First-principles data

Compound; System; Functional; Remark; Mixing energy relative to isostructural HfSSe and HfSTe sheets [meV per atom]
Hf4S4TeSe3; sheet; DFT-PBEsol; doubtful: the cell and its end members may not have kept one structure; 1.669
ordered HfSTe0.5Se0.5; two-dimensional crystal; PW91; doubtful: it includes the strain energy of another functional's geometry; 1.883
ordered HfSTe0.75Se0.25; two-dimensional crystal; MACE-MPA-0+D3(BJ) (machine-learned potential); -; 0.493